Calculated properties

## Pt₈Mo (space group I4/mmm, No. 139), (100) surface plane, 8.3 Å slab
MEAM (force field) results
surface energy: 2.3 J/m²